Simulation summary

* 4H-SiC (P63mc), (10-10) surface, 10.7 Å film, hydrogen-capped: DFT-PBE (remark: doubtful: it includes the strain energy of another functional's geometry) surface energy γ relative to the bulk crystal and gas-phase H$_{2}$ -0.089 J/m2
* SnSi3 (Pmn21), (100) surface, 4.0 Å film, hydrogen-capped: DFT-r2SCAN surface energy γ relative to the bulk crystal and gas-phase H$_{2}$ 0.181 J/m2